Computed values

| Compound | System | Functional | Remark | Energy of the transition state relative to the neutral site alone and NH3 in the gas [eV] | Energy of the final state relative to the neutral site alone and NH3 in the gas [eV] |
|---|---|---|---|---|---|
| oxygen vacancy near the interface between nitrided SiO₂ and the polar faces of 4H-SiC | 0.4 Å into the amorphous SiO2 from interface 1, the Si face, (0001), of 4H-SiC against nitrided SiO2, total charge 0, reaction: Si-Si + NH3 → Si-NH2 + H-Si | r²SCAN | one path at one site in one model; an end point may not be fully relaxed; may include a change elsewhere in the stack; not checked against measurements | 0.69 | -0.67 |